DFT results

When Pb4Zr2HfTiO12 (Amm2) is calculated with B3LYP (remark: doubtful: it includes the strain energy of another functional's geometry), the excess enthalpy over a mechanical mixture of Pmm2 Pb2ZrTiO6 and Pmm2 Pb2ZrHfO6 is 7.363 meV/atom.